Calculated properties

PBEsol at r2SCAN's lattice gives P on N's site next to interstitial F in wurtzite GaN [P63mc] (charge +1, Cs symmetry) a F–P bond length at the defect of 1.691 Å.